Computed values

ωB97X-D3(BJ) run on the gas-phase addition Mo((CH3)3CN)2Cl2 + BCl3 → Mo(BCl2NC(CH3)3)((CH3)3CN)Cl3 finished: Hirshfeld charge on the Mo in the first reactant = 0.70 e, B-Cl distance (reacting bond in the second reactant) = 1.74 Å, B-Cl Mayer bond order (reacting bond in the second reactant) = 1.33, Hirshfeld charge on the B in the second reactant = 0.16 e